TeMoO₆ in P4mm by PBE (remark: doubtful: the gap is so narrow that the bands may be inverted) → hole conductivity effective mass (directional harmonic mean) 1.536 m0
PbSnHgS₃ in I4mm by PBEsol → electronic density of states near the Fermi level (within about 0.2 eV) 0.139 states/eV per atom
CrMnTe₂ in Pnnm, under biaxial strain of -0.75% in the (001) plane by PET-OMat-S (machine-learned potential) → volume per atom 23 Å³/atom
K2Sb2Al2O7 in P-3m1, +3.6% shear strain between [1-100] and [0001] by HSE06@PBE → calculated band gap Eg 4.5 eV